Calculated properties

an O vacancy with 2 N in place of 2 O beside it near the interface of amorphous Al2O3 on amorphous InGaZnO4, 0.2 Å into the amorphous InGaZnO4 from interface 1 by hybrid DFT (HSE06) (remark: one site in one model) → integrated spin density in charge state 0 0.00 μ_B
V_O–H complex near the a-SiO<sub>2</sub>/a-InGaZnO<sub>4</sub> interface, 5.6 Å into the amorphous SiO2 from interface 1 by hybrid DFT (HSE06) (remark: one site in one model) → integrated spin density in charge state +1 0.00 μ_B, length of the shortest bond formed by the H atom, with Si, charge state +1 1.459 angstrom, IAO charge on the hydrogen atom (q = +1) -0.15 e
substitutional C on the Si site with added H near the SiO<sub>2</sub>/4H-SiC{0001} interface, 0.8 Å into the 4H-SiC from interface 1, the Si face, (0001), of 4H-SiC against SiO2 by hybrid DFT (HSE06) (remark: one site in one model; the passivant doesn't stay bonded at the defect) → integrated spin density in charge state +1 0.00 μ_B